Computed values

When a Nb atom (in F3Nb; bonded to 3 F, and to 3 O of the surface) of the adsorbed product of the step O-H* + O-NbF4* → (O)2NbF3* + HF (earlier: NbF5 monomer binds at O-H and loses F as HF) on amorphous SiO2 with 4.1 OH per nm² (coverage 0.69 per nm²) is calculated with r2SCAN ΔSCF on r2SCAN+rVV10 geometries (remark: its lab check passed, but had no case like this; one small patch, and a learned potential made the glass; the surface is metastable, as it has a lower form; its calibration, in a metal, may not carry over; the product may have lower forms; less sure, as electrons probably drifted into a level that the hole pulls down; less sure for a transition metal in a compound), the core-level Nb 3d5/2 binding energy (from the vacuum level of the adsorbate-free surface, calibrated to one measured line) is 214.81 eV. We ran RPBE ΔSCF on r2SCAN+rVV10 geometries on a Nb atom (bonded to 5 F, and to Cu of the surface) of intact adsorbed NbF5 on bare (111)-oriented copper surface (at a coverage of 1.14/nm²) (remark: its lab check passed, but had no case like this; its calibration, in a metal, may not carry over; less sure for a transition metal in a compound) and found that its core-level Nb 3d5/2 binding energy (from the Fermi level, calibrated to one measured line) is 206.86 eV.